DFT results

methylated a-SiO$_{2}$ (SiOCH model) with 2.8 Si-CH$_{3}$ and 1.4 OH per nm², reaction O-[C3H9Si]* + SiH2(NEt2)2 → O-SiH2(NEt2)* + [C3H9Si]NEt2 (SiH2(NEt2)2 = bis(diethylamino)silane) at a full inhibitor layer of (dimethylamino)trimethylsilane (bound by SiMe3(NMe2) + H* → SiC3H9* + C2H7N; 0.7 per nm²), 1.45 nm² supercell | r²SCAN+rVV10 (remark: an unconfirmed saddle; one patch of a glass that a learned potential made; the slab may have a lower form) | transition-state Bader charge of the reacting O atom -1.68 e | transition-state Bader charge of the reacting N atom -1.49 e
Mo thermal ALD on Mo(110) with Mo(N(CH$_{3}$)$_{2}$)4 as the precursor and (CH$_{3}$)$_{3}$CNH$_{2}$ as the co-reactant, doses: 10 Pa for 2 s then 100 Pa for 10 s, with 5 s purges | a mean-field microkinetic model on rev-vdW-DF2 (worse than guessing on published processes) (remark: this model missed its lab check; the model has no sink for the precursor's carbon, so any that stays limits growth; saturation is unsure, as dense layers rebuild the surface; no growth of Mo, with solid C favoured; that may be false, as this functional puts deposition too far uphill; not yet steady) | net Mo growth per cycle at 200 °C 0.00 atoms/nm²
InGaZnO$_{4}$ (P2/m), Pt replacing Ga ($\mathrm{Pt_{Ga}}$), ordered cations, spin moment of 1 μB in the 0 charge state and 0 μB in the -1 charge state | HISS | generalized coordinate change ΔQ, charge states 0/-1 3.64 amu^½ Å | largest atomic displacement between the 0 and -1 charge states 0.37 Å
4H-SiC (P6$_{3}$mc), Br replacing C ($\mathrm{Br_{C}}$), polytype 4H, site C_h, q = +3, N$_{def}$ = 1E20 cm^-3, carrier scattering excluded | PBEsol (partly with r²SCAN force constants) + T-matrix and Boltzmann transport (remark: the same calculation in r2SCAN missed its lab check on dopants that give free carriers; the defect's scattering is probably a little low; from a small supercell, whose images affect the defect strongly) | average rate of phonon scattering by defects at 2 THz from bond-stiffness changes alone 0.15 ns⁻¹ | average rate of phonon scattering by defects at 3 THz from bond-stiffness changes alone 0.82 ns⁻¹ | average rate of phonon scattering by defects at 4 THz from bond-stiffness changes alone 3.0 ns⁻¹ | average rate of phonon scattering by defects at 6 THz from bond-stiffness changes alone 46 ns⁻¹ | average rate of phonon scattering by defects at 8 THz from bond-stiffness changes alone 150 ns⁻¹ | average rate of phonon scattering by defects at 12 THz from bond-stiffness changes alone 86 ns⁻¹
Ir(111) with a quarter monolayer of O adsorbed at fcc hollows in a (2×2) pattern, Zr atom (bonded to 4 N, and to O and Ir of the surface) of intact adsorbed Zr(NMe2)4, at a coverage of 0.98/nm² | PBEsol ΔSCF on r²SCAN+rVV10 geometries (remark: its lab check passed, but had no case like this; its calibration, in a metal, may not carry over; less sure for a transition metal in a compound) | Zr 3d5/2 core-level binding energy (CLBE, Fermi-level reference, aligned to one measured peak) 179.90 eV
[Ce(C$_{2}$H$_{3}$O$_{2}$)(OH)(H$_{2}$O)$_{5}$]⁺(aq), distorted dodecahedral, doublet, ligand bound by 2 carboxyl O; ligand, in any protonation state: acetate | ωB97M-V/SMD//B3LYP-D4 with no outer waters | HOMO energy -8.408 eV | lowest unoccupied MO energy (orbital may be spatially diffuse) 0.311 eV | solvation free energy (continuum model) -360.7 kJ/mol | total dipole moment (COM origin) 4.47 D
1T-HfS$_{2}$, interstitial W ($\mathrm{W_{i}}$) | HSE06 (remark: a lower state may be missing; spin-orbit coupling matters here, and is left out; a less sure level; may be too deep; less sure for a partly filled d or f shell; this method missed its lab check) | (+/2+) thermodynamic transition level above the valence band edge 1.68 eV | (+/2+) thermodynamic transition level below the conduction band edge 0.15 eV
gas-phase dissociative electron attachment e⁻ + Hf(tBu)Cl3 → Hf(tBu)Cl2 + Cl⁻ | ωB97M-V//ωB97X-D3(BJ) (remark: not checked against measurements) | thermochemical threshold E$_{th}$(0 K) 1.85 eV
the reaction Ru(hfac)* + O* → Ru* + CF3C(O)2CHC(CF3)O* on Ru(0001), hfac: hexafluoroacetylacetonate | optB88-vdW//rev-vdW-DF2 (remark: the same calculation in rev-vdW-DF2 missed its lab check; the saddle is only one stage's, and another may be higher; a lower path, on which other bonds change too, may exist; the barrier may be far too high, as the path may not begin at the reactant's lowest pose; DFT didn't follow the whole path) | energy barrier measured from the isolated adsorbed reactants 2.21 eV
fluorosilicate glass (SiOF) with 7% F (modelled as Si36F8O68), one triplet O2 molecule, at one cell's bottleneck, in a ring of 9 Si and 9 O atoms, centred 1.72 Å from the nearest atom of the undisturbed glass, closest contact O to F 2.45 Å, at the transition state | r²SCAN+rVV10 (remark: the glass is a bond-switching model; the search can miss sites where the gas takes an electron or reacts) | highest harmonic frequency from the guest-only partial Hessian 1620 cm-1 | 2nd highest harmonic frequency of the guest (host atoms fixed) 270 cm-1 | 3rd highest harmonic vibrational wavenumber of the guest in the rigid glass 240 cm-1 | 4th largest harmonic wavenumber of the guest species with the host immobilized 140 cm-1 | 5th largest harmonic wavenumber of the guest species with the host immobilized 80 cm-1
Si–Si bond-breaking reaction between water and SiH$_{2}$(OH)-Si(SiH$_{3}$)$_{2}$GeH$_{3}$ (a cluster representing SiGe) under aqueous conditions, adduct-free direct route in pure H₂O, 3 explicit waters in addition to the reactants | ωB97M-V/C-PCM//B3LYP-D4 (remark: this method missed its lab check) | ΔG of the reactant complex vs. separated reactants (25 °C) 22.6 kJ/mol | G(TS1) − G(separated reactants) for Si–O formation, Si–Si cleavage and H transfer at 25 °C 83.0 kJ/mol | Gibbs free energy of the intermediate (bond cleaved, new group on the central atom) relative to the separated reactants at 25 °C 66.0 kJ/mol | ΔG(separated reactants → TS2) at 25 °C (H transfer) 61.5 kJ/mol | product-complex free energy at 25 °C, referenced to the free reactants -70.1 kJ/mol
bridged organosilica glass (SiCOH) with 25% CH$_{2}$ and 75% O bridges (simulated as Si$_{32}$C$_{16}$O$_{48}$H$_{32}$), one HF molecule, solute at rest in its lowest-energy site in one amorphous cell, centred 2.03 Å from the nearest atom of the solute-free host, minimum solute–host separation r(H–O) = 1.55 Å | r²SCAN+rVV10 (remark: the glass is a bond-switching model) | net molecular charge (Bader) -0.06 e | guest molecule bond length 0.965 Å | max. atomic displ. (host atoms) 0.16 Å | deformation energy of the glass 0.06 eV
CH$_{3}$C(CH$_{2}$)(CH$_{3}$)N* → CH$_{3}$C(CH$_{2}$)CH$_{3}$* + N* on the Si-terminated tetragonal WSi$_{2}$(112) surface | rev-vdW-DF2 | C-N bond length in the transition state (breaking bond) 2.64 Å | transition-state imaginary-mode wavenumber with immobile slab atoms, sign dropped 31 cm-1 | total net Bader charge of the adsorbed species in the TS geometry -2.05 e | ZPE(TS) − ZPE(reactant state) -0.08 eV
gaseous AlF2Cl, name: chlorodifluoroaluminium | B2GP-PLYP-D3(BJ)//ωB97X-D3(BJ) | VIE 12.81 eV | AIE 12.16 eV
monoclinic HfO$_{2}$, Ir replacing Hf ($\mathrm{Ir_{Hf}}$), net spin moment: 3 μB for charge +2, 2 μB for charge +1, metastable defect configuration for charge +1 | HSE06 (remark: the spin is unsure; the host also self-traps holes; such barriers missed their lab check, and real ones can be far lower) | hole capture barrier E$_{b}$ (classical, CCD, initial charge state q = +1) 0.01 eV | ΔE$_{b}$ for h⁺ capture (Marcus), initial charge state +1 0.00 eV
atomic H adsorbed on β-Si3N4(0001) with 6.0 OH and 6.0 NH per nm², coverage 0.67 per nm² | rev-vdW-DF2//r²SCAN+rVV10 (remark: not checked against measurements; the surface is metastable, as it has a lower form) | E$_{ad}$ (negative values indicate attraction to the surface) -0.10 eV | adsorption energy E$_{ads}$, with ½ E(H$_{2}$) as the adsorbate reference 2.33 eV
amorphous SiBCN with 8% H (modelled as Si28B24N54C8H10), reaction B-C + HF → B-F + H-C of one molecule with one B-C bond, at one 1.59 Å bond picked for a low transition state, with the attacked B bonded to 2 N and 1 C, and the leaving C to 3 B and 1 Si at angles of 99°, 116° and 126° to the bond | transition-state theory on r²SCAN+rVV10 (remark: not checked against measurements; the glass is a bond-switching model; this glass's gap and easiest reactions may be those of defects; no tunnelling or back reaction) | log10 of the reaction rate constant k in s⁻¹ at 400 °C, starting from the molecular precursor state beside the bond 6.4 | log10 of the rate in s⁻¹, normalized per bond, at the equilibrium gas loading for 1 bar and 400 °C 5.6 | log10 of the reaction rate constant k in s⁻¹ at 900 °C, starting from the molecular precursor state beside the bond 8.9 | log10 of the rate in s⁻¹, normalized per bond, at the equilibrium gas loading for 1 bar and 900 °C 5.8
H-terminated Si(110) (one H per surface Si atom), etch step (*Si)(*SiH)2SiF + HF(g) → (*SiH)2SiF2 + *SiH (HF breaking the Si-Si back bond), 1.25 nm² surface cell | HSE06-D3(BJ)//r²SCAN+rVV10 with a CCSD(T) cluster correction (remark: not checked against measurements) | adsorption energy ΔE$_{ads}$ of the unreacted species (more negative = more strongly bound) -0.25 eV | reaction energy from separated reactants to product -0.94 eV
C (Fd-3m), (110) equi-biaxial tensile straining with free Poisson relaxation perpendicular to the plane | r²SCAN | minimum phonon frequency over q-points commensurate with a small supercell at a biaxial strain of 14% (excluding acoustic modes at Γ, imaginary given as negative) 12.38 THz
amorphous Ga-Zn oxide (Ga:Zn = 1:1), Zn atom (bonded to 4 O; 3.37 Å from the defect) at interstitial H (charge +1; as a hydroxyl; nearest metals Ga at 2.2 Å, Zn at 2.4 Å, Zn at 2.5 Å, Zn at 2.6 Å and Ga at 2.7 Å) | r²SCAN (remark: not checked against measurements; a learned potential made the glass; without the cell's charged background, about 0.2 eV higher per unit of positive charge; with the core hole its sign may differ) | initial-state Zn 1s core-level binding energy shift relative to the Zn average in the defect-free film 0.50 eV | initial-state ΔBE(Zn 1s) vs. the same atom without the defect -0.05 eV
amorphous silicon nitride with 20 at.% incorporated H (SiN:H, simulated as Si$_{44}$N$_{62}$H$_{26}$), reaction Si-H + H2 → Si-H + H2 of one molecule with one Si-H bond, mean value for 3 representative bonds | PBE0-D3(BJ) on r²SCAN+rVV10 geometries (remark: the same calculation in r2SCAN+rVV10 missed its lab check on reaction energies; the glass is a bond-switching model; an exchange, so it measures only a rearrangement of the glass) | reaction energy E$_{rxn}$ (w.r.t. the isolated molecule and bare glass, by-product outgassed, negative if downhill) 0.00 eV
a-InGaZnO (In:Ga:Zn = 4:2:3), O atom (bonded to 2 In and 1 Ga; 3.23 Å from the defect) at an O vacancy holding one H (charge +1; as H on metal; the missing O was bonded to 2 In and 1 Ga; nearest metals Ga at 1.7 Å, In at 2.2 Å, In at 2.3 Å, Zn at 2.7 Å and Zn at 3.5 Å) | LAK on r²SCAN geometries (remark: such values missed their lab check; a learned potential made the glass) | C_Q(¹⁷O) 5.02 MHz
gaseous SnOF, name: fluorooxotin | r²SCAN-D4//ωB97X-D3(BJ) (remark: not checked against measurements) | VIE 10.44 eV | electron affinity (vertical) 2.69 eV | adiabatic electron affinity (AEA) 2.97 eV | anion VDE 3.16 eV
Ru(0001) (bare) vs. AlN(0001) (top Al sites: 3/4 NH$_{2}$, 1/4 NH$_{3}$), initial uptake of tricarbonyl(trimethylenemethane)ruthenium after the inhibitor aniline (100 Pa; a layer with a one-molecule gap in each cell wherever it stays), p$_{precursor}$ = 10 Pa | transition-state theory on rev-vdW-DF2//r²SCAN+rVV10 (no better than guessing on published processes) (remark: this method missed its lab check on sticking probabilities; first steps on ideal surfaces, not a film's selectivity; this approach missed its lab check on selectivity; uptake on AlN may be too low; uptake on Ru(0001) may be too high) | log10 of the Ru(0001)/AlN uptake rate ratio at 150 °C 20.4 | log10 of the Ru(0001)/AlN uptake rate ratio at 250 °C 17.3 | log10 of the Ru(0001)/AlN uptake rate ratio at 350 °C 15.1